DFT results

| Compound | Space group | Case | Method | Mean P 2p3/2 core-level shift due to screening [eV] |
|---|---|---|---|---|
| PH2F3 | P1 | element: P | DFT-r2SCAN | 3.39 |